Q: What does r2SCAN+rVV10 give for Sn3SbTe2 (Immm)?
A: The intensity reflection coefficient at 450 nm is 77 %, the intensity reflection coefficient at 550 nm is 73 %, the intensity reflection coefficient at 633 nm is 75 % and the intensity reflection coefficient at 650 nm is 75 %.

Task: estimate the DFT-r2SCAN result for orthorhombic ScZrGe<sub>4</sub> (Amm2, #38).
Answer: intensity reflection coefficient at 450 nm 53 %, intensity reflection coefficient at 550 nm 55 %, intensity reflection coefficient at 633 nm 58 % and intensity reflection coefficient at 650 nm 59 %

Q: What does DFT-r2SCAN give for SrIn6Sn5 (Immm)?
A: The intensity reflection coefficient at 450 nm is 82 %, the intensity reflection coefficient at 550 nm is 81 %, the intensity reflection coefficient at 633 nm is 79 % and the intensity reflection coefficient at 650 nm is 78 %.

Q: What does DFT-r2SCAN give for orthorhombic La<sub>2</sub>RuSi<sub>3</sub> (Fmmm, #69)?
A: The intensity reflection coefficient at 450 nm is 45 %, the intensity reflection coefficient at 550 nm is 46 %, the intensity reflection coefficient at 633 nm is 47 % and the intensity reflection coefficient at 650 nm is 47 %.